Cu3RbTe2 (space group P-3m1); HSE06 hybrid DFT; computed band gap E_g: 2.12 eV
BaW6O12 (space group I4/m); HSE06 hybrid DFT; computed band gap E_g: 1.33 eV